Simulation summary

Compound; Symmetry; System; Method; Remark; Surface energy σ [J m⁻²]
BaSr7Ga4Nb4O24; P-4; (120) surface; r2SCAN; -; 1.24
Mo₃O₆F₂ (001) surface; P2/m, monoclinic; -; r2SCAN; perhaps lowered by a distortion; 0.51
Sn₂GeSi (001) surface; I-42d, tetragonal; -; r2SCAN; may be polar; 0.90
ZrThPb₂O₆ (112) surface; P4bm, tetragonal; -; r2SCAN; -; 0.61
HfPbS₃ (01-12) surface; R3c, rhombohedral; -; r2SCAN+rVV10; -; 0.61
RuHoGe (201) surface; Pnma, orthorhombic; -; r2SCAN; -; 1.56
Pb₄TeF₆ (01-18) surface; R-3m, rhombohedral; -; r2SCAN+rVV10; -; 0.36
cesium strontium iodide (131) surface; Cmcm, orthorhombic; -; r2SCAN; -; 0.19
marcasite FeTe2; Pnnm; (101) surface, no spin; r2SCAN; -; 0.66
IrTiSbO₆ (100) surface; P4₂nm, tetragonal; -; r2SCAN; -; 1.46
Cd₃RbCsTe₄ (211) surface; Ima2, orthorhombic; -; r2SCAN+rVV10; -; 0.37
Hf3C2; P-3m1; (10-13) surface; r2SCAN+D4; -; 2.14